Computed values

Q: What does r2SCAN+U+rVV10 give for NiSe2O7 [P-1]?
A: The density is 4.02 g/cm³ and the energy above competing phases is 44 meV/atom.